Computed values

ordered PbS0.25Se0.5Te0.25 (R3m) was studied in optB86b-vdW (remark: doubtful), where its orientationally averaged effective hole mass (harmonic average) equals 0.128 m_e.

LaLuAg2Cu2Zn6 (Imm2) (-0.8% biaxial strain in the (010) plane) was studied in HSEsol, where its electronic DOS in a window of about ±0.4 eV centered on the Fermi energy equals 0.374 states/eV per atom, its energy difference ΔE with respect to the unstrained lattice equals 1.210 meV per atom and its direction-averaged in-plane stress σip (positive for tension) equals -1.428 GPa.

yttrium zirconium nitride (YZr2N3) (P-3m1) was studied in PET-OMat-S (machine-learned potential), where its mean atomic volume equals 13 Å³ per atom.

Within r²SCAN, CdY2Ag intermetallic (P4/mmm) (+1.2% biaxial strain in the (001) plane) is found to have a computed electronic band gap of 0.0 eV.

cesium rubidium aluminum chloride (Cs2RbAlCl6) (Fm-3m) was studied in HSE, where its computed smallest valence-to-conduction band gap at the same k-point equals 6.074 eV.

ordered GaP0.5Sb0.5 (C2/m) was studied in DFT-LDA, where its heat of formation equals 0.0 eV per atom.

Mg3GeN3 (R-3) was studied in r²SCAN, where its heat of formation equals -0.7 eV per atom.

Lu3ScSe3O4 (Amm2) (on the lattice of Lu3ScS3O4) was studied in GGA-PBEsol, where its lowest Γ-point phonon frequency excluding acoustic modes (imaginary reported as negative) equals 51.56 cm^-1.

Mg2NiAg3 intermetallic (R-3m) was studied in TM, where its mean atomic volume equals 17 Å³ per atom.

YAgGa2Al intermetallic (I-4m2) was studied in GGA-PBEsol, where its mean atomic volume equals 19 Å³ per atom.

Within PET-OMat-S (machine-learned potential), Zr2VRh intermetallic (P4/mmm) is found to have a mean atomic volume of 18 Å³ per atom.

HfTi2SiC4 (P3m1) was studied in PET-OMat-S (machine-learned potential), where its isotropic shear modulus μ (Hill approximation) equals 47.96 GPa, its Hill Young's modulus EH equals 130.6 GPa, its elastic modulus C11 equals 242.1 GPa, its elastic modulus C12 equals 120.3 GPa, its elastic modulus C13 equals 130.4 GPa and its elastic modulus C33 equals 182.3 GPa.

Within PET-MAD-S 1.6 (machine-learned potential), GeSi2 (P2/m) is found to have a mean atomic volume of 21 Å³ per atom.

Within GGA-PBEsol, AlAs (aluminum arsenide) is found to have an average ε∞ of 9.514, an isotropically averaged refractive index n(λ → ∞) of 3.084 and an extraordinary minus ordinary refractive index of 0.000. In the lab, AlAs (F-43m) shows an electronic permittivity of 8.18 (zincblende) and a refractive index of 3.2 (sphalerite, at 540 nm).

Within GGA-PBEsol, strontium oxide (SrO3) (Aea2) (+4.5% shear strain between [100] and [010]) (remark: without LO-TO splitting) is found to have a highest phonon wavenumber at q = 0 (without LO–TO splitting) of 917 cm^-1.

Within r²SCAN, RbPbSbBr5Cl (P1) is found to have an average electron effective mass of 0.69 m_e.

RbCdPO4 (I-4) was studied in WC, where its mean atomic volume equals 19 Å³ per atom.

cadmium lanthanum nitride (CdLa2N2) (I4/mmm) was studied in GGA-PBEsol, where its mean atomic volume equals 19 Å³ per atom.

Within r²SCAN, trigonal silver dicyanamide (AgC2N3) (+2.25% shear strain between [0001] and [11-20]) is found to have a lowest Γ-point phonon frequency excluding acoustic modes (imaginary reported as negative) of 11.67 cm^-1, an average ε∞ of 3.619 and an isotropically averaged refractive index n(λ → ∞) of 1.902.

LiInS2 (lithium thioindate) (R3m) was studied in mTASK, where its average electron effective mass equals 0.29 m_e.

Within N12, ordered Zn0.25Cd0.25Hg0.5Se0.25Te0.75 (Pmm2) is found to have an isotropic shear modulus μ (Hill approximation) of 16.31 GPa, a Hill Young's modulus EH of 43.22 GPa, a Γ-point frequency of the computational cell's topmost phonon branch of 173.7 cm^-1, a ΔE_mix vs. Pmm2 Cd2Hg2SeTe3 and Pmm2 Zn2Hg2SeTe3 of 7.349 meV per atom, a polycrystalline Poisson's ratio ν (Hill average) of 0.325 and a polycrystalline P-wave velocity of 3.037 km/s.

ordered Ca2NBr0.5I0.5 (R-3m) was studied in r2SCANh, where its mean atomic volume equals 22 Å³ per atom.

Within GGA-PBEsol, vanadium molybdenum oxide (V2MoO8) (Cmm2) (-0.75% uniaxial strain along [010]) is found to have an energy difference ΔE with respect to the unstrained lattice of 0.530 meV per atom and an applied uniaxial stress (σ > 0 for tension) of -1.725 GPa.

Mg2RhAl3 intermetallic (P6_3/mmc) was studied in PET-OMat-S (machine-learned potential) (remark: without LO-TO splitting), where its highest phonon wavenumber at q = 0 (without LO–TO splitting) equals 467 cm^-1.